According to LDA, Li2TlBiO4 in I-42m has a harmonic average of the effective mass of holes over crystal directions of 0.883 m_e. At the r²SCAN level, CaZn2WO6 in R3 shows a harmonic average of the effective mass of holes over crystal directions of 1.944 m_e. At the r2SCAN+SOC level, CaSn2Se3 in P-3m1 shows a harmonic average of the effective mass of holes over crystal directions of 0.157 m_e. According to GGA-PBEsol, ordered Cs1.5Rb0.5CuAs0.5P0.5 in Pm has a harmonic average of the effective mass of holes over crystal directions of 1.009 m_e, a modulus of rigidity (Hill average) of 7.02 GPa, a Hill-averaged Young's modulus of 18.81 GPa, a maximum zone-centre phonon frequency ω_max of the modelled cell of 349.5 1/cm, a mixing enthalpy with respect to Pm Cs3RbCu2As2 and Pm Cs3RbCu2P2 of -2.837 meV atom⁻¹ and a VRH Poisson's ratio of 0.340. According to r2SCAN+SOC, Sr2Y2LiAgSe6 in Amm2 has a harmonic average of the effective mass of holes over crystal directions of 0.513 m_e. At the r²SCAN level, CsKAg2ZrS4 in P2 (remark: doubtful) shows a harmonic average of the effective mass of holes over crystal directions of 0.829 m_e. At the AM05 level, Cs2HfCl4Br2 in I4/mmm (remark: doubtful) shows a harmonic average of the effective mass of holes over crystal directions of 1.575 m_e. At the LDA+U level, Sc2ZnHfO6 in R3 (remark: doubtful) shows a harmonic average of the effective mass of holes over crystal directions of 2.054 m_e. According to r²SCAN, CaLaAsTe in R3m has a harmonic average of the effective mass of holes over crystal directions of 0.559 m_e, a modulus of rigidity (Hill average) of 32.01 GPa, a Hill-averaged Young's modulus of 79.39 GPa, a C11 of 94.88 GPa and a C12 of 27.85 GPa. According to rev-vdW-DF2, Al2S2Se in Immm has a harmonic average of the effective mass of holes over crystal directions of 0.436 m_e, a modulus of rigidity (Hill average) of 47.07 GPa, a Hill-averaged Young's modulus of 114.2 GPa, a VRH Poisson's ratio of 0.213 and a polycrystalline longitudinal elastic wave velocity vl of 6.197 km/s. According to HSE, ordered AgPbBr0.5Cl2.5 in Cm (remark: doubtful) has a harmonic average of the effective mass of holes over crystal directions of 1.233 m_e. At the r²SCAN level, ordered Mg0.5Zn0.5Se0.25Te0.75 in Cm shows a harmonic average of the effective mass of holes over crystal directions of 0.362 m_e.